AlCo(11-20) surface (No. 166) (6.8 Å thick layer) was studied in LDA, where its net spin moment equals 0.34 μ_B/atom.
The (100) surface of NiFe (C2/m) (16.4 Å film) was studied in GGA-PBE, where its net spin moment equals 1.66 μ_B/atom.